DFT results

WSeTe (P3m1); rev-vdW-DF2; cell volume per atom 23.0 Å³/atom